With rev-vdW-DF2, we obtain for the F adatom on Si-precovered tetragonal MoSi2(112) (Si termination plus 7.3 Si adatoms/nm²) (1.24 nm² surface supercell) (remark: the surface itself rearranges; the layer rearranges into a lower form than its reference; the search may have missed a lower arrangement of the layer) a d_min(F–Si), adsorbate F to surface Si of 1.63 Å.

With rev-vdW-DF2, we obtain for F atom adsorbed on the Si-terminated NbSi2(10-12) surface a d_min(F–Si), adsorbate F to surface Si of 1.71 Å and a d_min(F–Nb), adsorbate F to surface Nb of 2.36 Å.

Calculations on atomic F adsorbed on bare CoSi2(111), ending in a Si-Co-Si trilayer (surface coverage 0.91 /nm²) with RPBE yield a d_min(F_ads-Si_surf) of 1.64 Å.

With r2SCAN+rVV10, we obtain for F2 on H-terminated Si(110), all top-layer Si dangling bonds capped by H (coverage 0.80 per nm², reacted: split into 2 × F (on Si), 1 F-F bond opened) a d_min(F_ads-Si_surf) of 1.60 Å.

Calculations on atomic F adsorbed on Ni-terminated δ-Ni2Si(100) (axes b < a < c) with rev-vdW-DF2 yield a d_min(F–Si), adsorbate F to surface Si of 1.65 Å.

Calculations on atomic F adsorbed on Si0.5Ge0.5(100)-(2×1), with one H on each dimer atom (surface coverage 0.82 /nm²) with r2SCAN+rVV10 (remark: one random arrangement of the alloy; a bond of the surface opens) yield a d_min(F_ads-Si_surf) of 1.62 Å.

Calculations on F2 adsorbed on bare NiSi(010), in the setting Pnma, whose b is the shortest axis (coverage 0.89 per nm², reacted: split into 2 × F (on Si), 1 F-F bond opened) with r2SCAN+rVV10 (remark: the thin slab distorts; the surface is metastable, as it has a lower form) yield a d_min(F_ads-Si_surf) of 1.60 Å.

With r2SCAN+rVV10, we obtain for atomic F adsorbed on α-cristobalite SiO2(101) with 2.4 OSiMe3 and 2.4 OH per nm² (surface coverage 0.61 /nm²) (remark: distant slab atoms move, so it may depend on the cell's size; one of several forms of this termination; at best metastable, as a reacted form is lower in r2SCAN+rVV10) a d_min(F_ads-Si_surf) of 1.69 Å and a shortest H···F hydrogen-bond distance (surface O-H donor) of 1.99 Å.